Computed values

According to r2SCAN meta-GGA, Mg2AgAuIn2Te6 (P1) has a calculated band-gap energy of 0.54 eV. According to OFR2, Cu7 Ni3 (C2/m, no. 12) has a calculated band-gap energy of 0.00 eV. At the HSE06 hybrid DFT level, the (100) surface of CaNiPN (P4/nmm) (9.0 Å film) shows a calculated band-gap energy of 0.00 eV. According to GW (G0W0 from r2SCAN), ordered CdSiAs₁.₅P₀.₅ (C2, no. 5) has a calculated band-gap energy of 1.76 eV.